## rhombohedral Sb3Se8 (R-3, #148)
PET-OMAD-S (machine-learned potential) results
energy of formation: -0.06 eV per atom

## YSc3B8 (P6/mmm)
LDA results
remark: doubtful: it includes the strain energy of another functional's geometry
energy of formation: -0.81 eV per atom

## monoclinic AlMn2As (P2_1, #4)
SevenNet-0 (machine-learned potential) results
energy of formation: -0.26 eV per atom

## trigonal Pd2Ir2GeSi (P3m1, #156)
PBE results
energy of formation: -0.32 eV per atom

## orthorhombic W3GeSi5 (Fmm2, #42)
LDA results
remark: doubtful: it includes the strain energy of another functional's geometry
energy of formation: -0.35 eV per atom

## trigonal Ta2LiS4 (P-3m1, #164)
PET-OMat-S (machine-learned potential) results
remark: doubtful: it includes the strain energy of another functional's geometry
energy of formation: -1.19 eV per atom

## cubic Cd3MgO4 (P-43m, #215)
MACE-MPA-0 (machine-learned potential) results
energy of formation: -1.54 eV per atom

## monoclinic CdPbTeSO6 (Pm, #6)
PBE results
remark: doubtful: it includes the strain energy of another functional's geometry
energy of formation: -0.96 eV per atom

## Sb2Te3 (R-3m), sheet, 1 layer
SevenNet-0+D3(BJ) (machine-learned potential) results
energy of formation: -0.07 eV per atom

## trigonal CuNiCo (P3m1, #156)
PBEsol results
energy of formation: 0.06 eV per atom

## rhombohedral ZnSiCS (R3m, #160)
PBE+D3(BJ) results
remark: doubtful: it includes the strain energy of another functional's geometry
energy of formation: -0.24 eV per atom

## tetragonal PdCo4Fe5 (P4/mmm, #123)
SevenNet-0 (machine-learned potential) results
remark: doubtful: it relaxed to a cell whose proportions differ from the given one's by over 8%
energy of formation: -0.05 eV per atom